crystal  symmetry  method  remark  formation energy referenced to the Pbam phases of NaTe and CsTe [meV per atom]
ordered Cs0.375Na0.625Te  Cm  PET-OMat-S+D3(BJ) (machine-learned potential)  doubtful: the cell and its end members may not have kept one structure  63.74